manganese carbodiimide (space group R3̄m, rhombohedral); PET-OMat-S (machine-learned potential); volume 11.7 Å³/atom
CuKTe (space group P6̄m2, hexagonal); CAM-B3LYP; calculated smallest direct gap 4.324 eV
Al₂GaN₄Sc (space group P2/m, monoclinic); PET-OMAD-S (machine-learned potential); shear modulus (Hill average) 153.8 GPa; Young's modulus (Hill average) 371.8 GPa; Poisson's ratio (Hill average) 0.209; longitudinal speed of sound in a polycrystal 9.135 km/s; transverse speed of sound in a polycrystal 5.542 km/s; elastic Debye temperature 866.6 K
AgCu₂Ir (space group Pmm2, orthorhombic); PBEsol; energy of formation 0.27 eV/atom
AuLaTe₂ (space group Pnnm, orthorhombic); r2SCAN+SOC (remark: doubtful: it includes the strain energy of another functional's geometry); energy of formation -1.12 eV/atom
GaBNP (space group P3m1), at 6 GPa; r²SCAN; change in volume -3.219 %
O₅Sc₂SeSr₃ (space group P4/mmm, tetragonal); MACE-MPA-0 (machine-learned potential); shear modulus (Hill average) 38.10 GPa; Young's modulus (Hill average) 100.1 GPa; elastic constant C11 167.8 GPa; elastic constant C12 91.46 GPa; elastic constant C13 46.74 GPa; elastic constant C33 125.1 GPa
AsO₆SbSr (space group P312, trigonal); AM05; volume 13.8 Å³/atom
Hg₅Pb₃S₆Se₂ (space group P3m1, trigonal), on the lattice of Cd3Hg5S6Se2; SG4; density of states within about 0.4 eV of the Fermi level 0.139 states/eV per atom
WMo2Re (space group P4/mmm); LDA; volume 14.9 Å³/atom
BaCl₄ (space group P1̄, triclinic); PBEsol; hole mass (harmonic mean over directions) 2.119 m_e; shear modulus (Hill average) 8.08 GPa; Young's modulus (Hill average) 21.11 GPa; Poisson's ratio (Hill average) 0.306; longitudinal speed of sound in a polycrystal 2.938 km/s
Br₆CaCs₂Mn (space group P3̄m1, trigonal); HSE06; volume 37.3 Å³/atom